## the reaction MoBr2* + H* → MoBr* + HBr* on Mo(111)
harmonic transition-state theory on optB88-vdW//rev-vdW-DF2 results
remark: the same calculation in rev-vdW-DF2 missed its lab check on barriers; probably too high; no saddle, and the path may rise further
log10 of the forward rate constant in s⁻¹ at 200 °C, per site at unit coverages: -11.4
log10 of the forward rate constant in s⁻¹ at 300 °C, per site at unit coverages: -6.9
log10 of the forward rate constant in s⁻¹ at 400 °C, per site at unit coverages: -3.7
log10 of the reverse reaction rate per site in s⁻¹ at unit coverages and 300 °C: 13.1

## reaction Ru(acac)2(CO)2* → Ru(CH3C(O)CHC(CH2)O)(acac)(CO)2* + H* on Ru(0001) precovered with 1.3 acac per nm², 1.59 nm² cell, acac: acetylacetonate
harmonic transition-state theory on RPBE//rev-vdW-DF2 results
remark: the barrier may be too high, as the path starts above the reactants' lowest state; may be too fast, as any rise to the separated fragments isn't counted; the reactant is unbound in this method, so this means little
log10 k$_{fwd}$ (s⁻¹) at 200 °C: 12.2
log10 k$_{fwd}$ (s⁻¹) at 300 °C: 12.4
log10 k$_{fwd}$ (s⁻¹) at 400 °C: 12.6

## reaction Ni(dmap)* → Ni* + dmap* on Ni/Si-terminated NiSi(111), dmap: 1-dimethylamino-2-propoxide
harmonic transition-state theory on optB88-vdW//rev-vdW-DF2 results
remark: the same calculation in rev-vdW-DF2 missed its lab check on barriers
log10 k$_{fwd}$ (s⁻¹) at 200 °C: 1.9
log10 k$_{fwd}$ (s⁻¹) at 300 °C: 3.9
log10 k$_{fwd}$ (s⁻¹) at 400 °C: 5.3
log10 of the reverse reaction rate per site in s⁻¹ at unit coverages and 300 °C: 6.9

## reaction cyclo[C(CCH3)CCHCHCH]* → cyclo[CCCHCHCH]* + CH3C* on Si-terminated CoSi2(111)
harmonic transition-state theory on optB88-vdW//rev-vdW-DF2 results
remark: the same calculation in rev-vdW-DF2 missed its lab check on barriers
log10 k$_{fwd}$ (s⁻¹) at 200 °C: 0.5
log10 k$_{fwd}$ (s⁻¹) at 300 °C: 2.8
log10 k$_{fwd}$ (s⁻¹) at 400 °C: 4.4
log10 of the reverse reaction rate per site in s⁻¹ at unit coverages and 300 °C: 8.9

## the reaction SiH2Br2* → SiHBr2* + H* on Si-terminated Mo3Si(110)
harmonic transition-state theory on r2SCAN+rVV10//rev-vdW-DF2 results
remark: the same calculation in rev-vdW-DF2 missed its lab check on barriers; it probably has a faster way to split
log10 k$_{fwd}$ (s⁻¹) at 200 °C: 10.8
log10 k$_{fwd}$ (s⁻¹) at 300 °C: 11.3
log10 k$_{fwd}$ (s⁻¹) at 400 °C: 11.7
log10 of the reverse reaction rate per site in s⁻¹ at unit coverages and 300 °C: 13.1
log10 of the reactive sticking probability at 300 °C: 0.0

## reaction Ir(acac)* → Ir* + acac* on Si-terminated IrSi(011) (axes b < a < c), acac: acetylacetonate
harmonic transition-state theory on r2SCAN+rVV10//rev-vdW-DF2 results
remark: the same calculation in rev-vdW-DF2 missed its lab check on barriers; the barrier may be too low, as DFT didn't follow the whole path
log10 k$_{fwd}$ (s⁻¹) at 200 °C: 2.3
log10 k$_{fwd}$ (s⁻¹) at 300 °C: 4.1
log10 k$_{fwd}$ (s⁻¹) at 400 °C: 5.4
log10 of the reverse reaction rate per site in s⁻¹ at unit coverages and 300 °C: 6.7

## bond cleavage in adsorbed AlH$_{2}$(N(CH$_{3}$)$_{3}$) yielding the adsorbates AlH$_{2}$ and N(CH$_{3}$)$_{3}$ on aluminum-terminated RuAl(100)
harmonic transition-state theory on r2SCAN+rVV10//rev-vdW-DF2 results
remark: the same calculation in rev-vdW-DF2 missed its lab check on barriers; the barrier may be too low, as DFT didn't follow the whole path
log10 k$_{fwd}$ (s⁻¹) at 200 °C: 4.1
log10 k$_{fwd}$ (s⁻¹) at 300 °C: 5.7
log10 k$_{fwd}$ (s⁻¹) at 400 °C: 6.8
log10 of the reverse reaction rate per site in s⁻¹ at unit coverages and 300 °C: 5.7

## the reaction SiCl3OCH3* → SiCl2OCH3* + Cl* on Si-terminated NbSi2(10-12)
harmonic transition-state theory on rev-vdW-DF2 results
remark: this method missed its lab check on barriers; DFT didn't follow the whole path
log10 k$_{fwd}$ (s⁻¹) at 200 °C: 6.2
log10 k$_{fwd}$ (s⁻¹) at 300 °C: 7.0
log10 k$_{fwd}$ (s⁻¹) at 400 °C: 7.6
log10 of the reverse reaction rate per site in s⁻¹ at unit coverages and 300 °C: -4.8
log10 of the reactive sticking probability at 300 °C: -5.9

## the reaction Ir(acac)(CO)2* + O* → Ir(CH3C(O)CC(CH3)O)(CO)2* + OH* on Ir(211), acac: acetylacetonate
harmonic transition-state theory on rev-vdW-DF2 results
remark: this method missed its lab check on barriers
log10 of the forward rate constant in s⁻¹ at 200 °C, per site at unit coverages: -9.1
log10 of the forward rate constant in s⁻¹ at 300 °C, per site at unit coverages: -5.3
log10 of the forward rate constant in s⁻¹ at 400 °C, per site at unit coverages: -2.6
log10 of the reverse reaction rate per site in s⁻¹ at unit coverages and 300 °C: -6.8

## step in which adsorbed CHCHC(O)CHCC and adsorbed O react to give adsorbed CCHC(O)CHCC and adsorbed OH on Rh(211)
harmonic transition-state theory on r2SCAN+rVV10//rev-vdW-DF2 results
remark: the same calculation in rev-vdW-DF2 missed its lab check on barriers; the slab's lower magnetic state isn't used
log10 of the forward rate constant in s⁻¹ at 200 °C, per site at unit coverages: 0.0
log10 of the forward rate constant in s⁻¹ at 300 °C, per site at unit coverages: 2.3
log10 of the forward rate constant in s⁻¹ at 400 °C, per site at unit coverages: 3.9
log10 of the reverse reaction rate per site in s⁻¹ at unit coverages and 300 °C: -0.8

## SiH$_{2}$SiH$_{2}$* → 2 SiH$_{2}$* on the Si-terminated (112) surface of tetragonal MoSi$_{2}$
harmonic transition-state theory on optB88-vdW//rev-vdW-DF2 results
remark: the same calculation in rev-vdW-DF2 missed its lab check on barriers
log10 k$_{fwd}$ (s⁻¹) at 200 °C: 1.1
log10 k$_{fwd}$ (s⁻¹) at 300 °C: 3.0
log10 k$_{fwd}$ (s⁻¹) at 400 °C: 4.4
log10 of the reverse reaction rate per site in s⁻¹ at unit coverages and 300 °C: 2.9

## reaction MoCp2(NH)* → MoCp(NH)* + (Cp)* on Mo/N-terminated β-Mo2N(001)
harmonic transition-state theory on optB88-vdW//rev-vdW-DF2 results
remark: the same calculation in rev-vdW-DF2 missed its lab check on barriers; the program warned about an electronic state; the barrier may be far too high, as the path may not begin at the reactant's lowest pose
log10 k$_{fwd}$ (s⁻¹) at 200 °C: 7.5
log10 k$_{fwd}$ (s⁻¹) at 300 °C: 8.7
log10 k$_{fwd}$ (s⁻¹) at 400 °C: 9.5